| Crystal | Case | Theory | Remark | Result |
|---|---|---|---|---|
| the aqueous oxidation of the Ge-Si bond of Ge(SiH3)(OH)2-SiH3 (a cluster model of SiGe) by HO2⁻ | 2 further explicit waters, etchant at 1 mol/L, multistep oxidation | ωB97M-V/SMD//B3LYP-D4 | this method missed its lab check | electronic energy of the reactant complex relative to the separated reactants -50.3 kJ/mol; electronic energy of the first transition state relative to the separated reactants (Ge-O forms) -43.8 kJ/mol; electronic energy of the first intermediate relative to the separated reactants (adduct) -55.4 kJ/mol; electronic energy of the second transition state relative to the separated reactants (Si-O forms and Ge-O breaks) -45.0 kJ/mol; electronic energy of the second intermediate relative to the separated reactants (with the bond whole) -66.9 kJ/mol; electronic energy of the third transition state relative to the separated reactants (Ge-Si breaks) -48.2 kJ/mol |
| aqueous-phase B–O cleavage of the borosilicate glass model B(OH)$_2$–OSi(OH)$_3$ by the H$_3$PO$_4$/H$_3$O⁺ combination | 3 additional explicit water molecules, 1 M preassociated etchant, associative pathway | ωB97M-V/SMD//B3LYP-D4 | this method missed its lab check | electronic energy of the reactant complex relative to the separated reactants -51.6 kJ/mol; electronic energy of the first transition state relative to the separated reactants (B-O forms) -23.7 kJ/mol; electronic energy of the first intermediate relative to the separated reactants (adduct) -35.5 kJ/mol; electronic energy of the second transition state relative to the separated reactants (H transfer) -9.2 kJ/mol; electronic energy of the second intermediate relative to the separated reactants (adduct) -15.7 kJ/mol; electronic energy of the third transition state relative to the separated reactants (B-O breaks) -18.3 kJ/mol |
| oxidation of Ge(GeH$_3$)$_2$(SiH$_3$)-H (a cluster analogue of SiGe) at its Ge-H bond by ethaneperoxoic acid in aqueous media | 3 additional explicit water molecules, 1 M etchant, single-step oxidation | ωB97M-V/SMD//B3LYP-D4 | this method missed its lab check | electronic energy of the reactant complex relative to the separated reactants -36.2 kJ/mol; electronic energy of the product complex relative to the separated reactants -403.9 kJ/mol |
| HF/H$_3$O⁺ pathway for Si–N cleavage of the SiO_xN_y model cluster Si(OSiH$_3$)$_2$(OH)-NHSiH$_3$ in water | 3 additional explicit water molecules, 1 M preassociated etchant, associative pathway | ωB97M-V/SMD//B3LYP-D4 | this method missed its lab check | electronic energy of the reactant complex relative to the separated reactants -52.9 kJ/mol; electronic energy of the first transition state relative to the separated reactants (Si-F forms and H transfer) -47.0 kJ/mol; electronic energy of the intermediate relative to the separated reactants (adduct) -99.4 kJ/mol; electronic energy of the second transition state relative to the separated reactants (Si-N breaks) -77.7 kJ/mol; electronic energy of the product complex relative to the separated reactants -127.7 kJ/mol |
| aqueous-phase scission of the tin–oxygen bond in Sn(OH)$_3$-OSn(OH)$_3$ (a molecular model for SnO$_2$) by the F⁻ ion | no further explicit waters, etchant at 1 mol/L, a path on which the metal first binds the new group | ωB97M-V/SMD//B3LYP-D4 | this method missed its lab check; includes the metal's uptake of water; the metal may hold too few waters; with so few waters the separated reactants lie too high, so the etchant seems too reactive; forms with a further bridge, which can be much lower, were left out | electronic energy of the reactant complex relative to the separated reactants -81.7 kJ/mol; electronic energy of the first transition state relative to the separated reactants (Sn-F forms) -78.8 kJ/mol; electronic energy of the intermediate relative to the separated reactants (with the bond whole and a new group other than water on the metal) -150.5 kJ/mol; electronic energy of the second transition state relative to the separated reactants (Sn-O breaks) -37.3 kJ/mol; electronic energy of the product complex relative to the separated reactants -49.4 kJ/mol |
| aqueous-phase oxidation of Ga(OH)$_2$(H$_2$O)-AsH$_2$ (a model cluster for GaAs) with H$_2$O$_2$ at the Ga-As bond | additional explicit waters: none, etchant: 1 mol/L, oxidation mechanism: stepwise | ωB97M-V/SMD//B3LYP-D4 | this method missed its lab check; includes the metal's uptake of water; the metal may hold too few waters | electronic energy of the reactant complex relative to the separated reactants -44.3 kJ/mol; electronic energy of the first transition state relative to the separated reactants (Ga-O forms, Ga-O breaks and H transfer) 20.3 kJ/mol; electronic energy of the intermediate relative to the separated reactants (with the bond whole and a new group other than water on the metal) -37.5 kJ/mol; electronic energy of the product complex relative to the separated reactants -354.6 kJ/mol |
| reaction of the HF$_2$⁻ anion with AlF$_2$(H$_2$O)–OAl(OH)$_2$(H$_2$O) (model compound for Al$_2$O$_3$) that cleaves the Al–O linkage in water | pathway with the entering group first bound to the metal, at 1 M etchant with 3 more explicit waters | ωB97M-V/SMD//B3LYP-D4 | this method missed its lab check; includes the metal's uptake of water; the metal may hold too few waters; forms with a further bridge, which can be much lower, were left out | electronic energy of the reactant complex relative to the separated reactants -93.1 kJ/mol; electronic energy of the first transition state relative to the separated reactants (Al-F forms) -77.7 kJ/mol; electronic energy of the first intermediate relative to the separated reactants (with the bond whole and a new group other than water on the metal) -139.5 kJ/mol; electronic energy of the second transition state relative to the separated reactants (Al-F forms and H transfer) -108.6 kJ/mol; electronic energy of the second intermediate relative to the separated reactants (with the bond whole and a new group other than water on the metal) -151.5 kJ/mol; electronic energy of the third transition state relative to the separated reactants (Al-O breaks) -127.4 kJ/mol |
| aqueous cleavage of the Si-O bond of Si(OH)-O at a corner of the prism Si6O9, on the edge between its two triangles, whose other corners bear H (a cluster model of SiO2) by acid hydrolysis with H3O⁺ | 3 additional explicit water molecules, 1 M etchant, associative mechanism | ωB97M-V/SMD//B3LYP-D4 | this method missed its lab check; probably too high, as the hydronium must stay beside the bond | electronic energy of the reactant complex relative to the separated reactants -35.4 kJ/mol; electronic energy of the first transition state relative to the separated reactants (Si-O forms) 1.6 kJ/mol; electronic energy of the first intermediate relative to the separated reactants (adduct) -6.7 kJ/mol; electronic energy of the second transition state relative to the separated reactants (H transfer) 44.3 kJ/mol; electronic energy of the second intermediate relative to the separated reactants (adduct) 41.7 kJ/mol; electronic energy of the third transition state relative to the separated reactants (Si-O breaks and H transfer) 46.8 kJ/mol |